DFT results

With DD-PBE0 on HSE06 geometries, we obtain for substitutional Hg on the Ge site (Hg_Ge) in rutile GeO2 (charge -1, spin 1/2, about D2h symmetry, nucleus: Ge with 6 O at 1.86 to 1.91 Å, 5.77 Å from the atom with the most spin, mean of 2 alike) (remark: the isotropic part lacks core polarization) an isotropic component of the germanium-73 hyperfine tensor of 0.83 MHz and a ⁷³Ge axial hyperfine parameter b (defined by A∥ = a + 2b) of -0.03 MHz.
With r2SCAN on HSE06 geometries, we obtain for a defect pair of a substitutional Al atom and a substitutional N atom (Al_Ge–N_Ge) in Ge (at the measured lattice, charge -1, spin 1/2, about Cs symmetry, nucleus: Ge with 4 Ge at 2.44 to 2.45 Å, 2.45 Å from the atom with the most spin, mean of 2 alike) (remark: this charge is never the stable one; the isotropic part lacks core polarization) an isotropic component of the germanium-73 hyperfine tensor of -6.70 MHz and a ⁷³Ge axial hyperfine parameter b (defined by A∥ = a + 2b) of -1.91 MHz.
Calculations on vanadium at an interstitial site in zinc-blende Si0.5Ge0.5 (an ordered alloy, charge 0, spin 1/2, about C3v symmetry, nucleus: Ge with 4 Si at 2.40 to 2.48 Å and 1 V at 2.78 Å, 2.78 Å from the atom with the most spin, mean of 3 alike) with DD-PBE0 on HSE06 geometries (remark: the ground state is unsure; the isotropic part lacks core polarization) yield an isotropic component of the germanium-73 hyperfine tensor of -0.68 MHz and a ⁷³Ge axial hyperfine parameter b (defined by A∥ = a + 2b) of -2.94 MHz.